First-principles data

Calculations on rhombohedral NaZn$_4$As$_3$ in R$\bar{3}$m, no. 166 with r2SCAN yield a basal-plane hole effective mass of 0.37 m_e and a hole effective mass along the c axis of 1.9 m_e.
With r2SCAN, we obtain for orthorhombic ZrRu$_6$Al$_5$ in Immm, no. 71 a V/N of 14.0 Å³/atom.